DFT results

[r2SCAN+rVV10 on rescaled r2SCAN geometries] W (Im-3m), I trapped at a vacancy, I next to 14 W (remark: not checked against measurements; the small cell strains the interstitial, raising its energy): binding energy of interstitial I to the vacancy (positive if they attract, without zero-point energy) = 13.37 eV, binding energy of interstitial I to the vacancy (positive if they attract, with zero-point energy from r2SCAN) = 13.39 eV